Formula & Symmetry & Case & Method & Remark & Result \\
\hline
the aqueous cleavage of the In-O bond of In(OH)2(H2O)-OZn(OH)(H2O)2 (a cluster model of an oxide of In, Ga, Zn or Sn, such as IGZO or ITO) by HF & - & 3 further explicit waters, etchant at 1 mol/L, an alternative to the lowest path found, a path on which the metal first binds the new group & ωB97M-V/C-PCM//B3LYP-D4 & this method missed its lab check; the metal has fewer neighbors than in many solids, so may react far more easily than its film; the metal may hold too few waters; ωB97M-V's barriers on metals are below measured ones; forms with a further bridge, which can be much lower, were left out & Δ‡G at 25 °C (greatest increase from the reactants or any preceding local minimum) 45.6 kJ mol⁻¹ \\
N$_2$ on Ir(111) in the presence of preadsorbed EtCp (1.9 ligands/nm²) & - & 1.61 nm² cell & r²SCAN+rVV10//rev-vdW-DF2 & the same calculation in rev-vdW-DF2 missed its lab check on clean surfaces & adsorption energy ΔE$_{ads}$ (exothermic negative) -0.65 eV \\
alpha-quartz SiO$_2$ & P3$_2$21 & Zr at the Si position next to Hf at the Si position, charge -1, spin 1/2, about C1 symmetry, nucleus: O with 2 Si at 1.61 to 1.62 Å, 3.58 Å from the atom with the most spin & hybrid DFT (HSE06) & a lower, rearranged state exists & ¹⁷O isotropic hyperfine coupling constant -14.1 MHz; electron–nuclear dipolar coupling constant T for ¹⁷O (A∥ = A$_{iso}$ + 2T) -1.07 MHz; ¹⁷O quadrupole coupling constant -5.27 MHz; asymmetry parameter of the electric-field-gradient (EFG) tensor 0.25; Voronoi spin population of the atom 0.028 electrons; N$_s$↑ − N$_s$↓ in the atom's PAW sphere 0.002 electrons \\
wurtzite AlN & P63mc & Si on Al's site next to Zr on Al's site, in its lowest form at each charge & hybrid DFT (HSE06) & the pair may not be bound; not checked against measurements & change in defect formation energy at -1.5% volumetric strain under hydrostatic deformation, charge state +2, Fermi level at the VBM 108 meV; change in defect formation energy at +1.5% volumetric strain under hydrostatic deformation, charge state +2, Fermi level at the VBM -103 meV; formation enthalpy change of the defect in charge state +2 with -2% equibiaxial strain in the (001) plane, Fermi energy at the valence-band edge -14 meV; formation enthalpy change of the defect in charge state +2 with +2% equibiaxial strain in the (001) plane, Fermi energy at the valence-band edge 21 meV; strain-induced shift in formation energy for the lowest-energy defect orientation, uniaxial stress along [100], -1% strain, q = +2, E$_F$ = E$_{VBM}$ -22 meV; strain-induced shift in formation energy for the lowest-energy defect orientation, uniaxial stress along [100], +1% strain, q = +2, E$_F$ = E$_{VBM}$ -11 meV \\